First-principles data

Calculations on Mn2Fe2Co in R3m with r²SCAN yield a volume of 10 Å³/atom.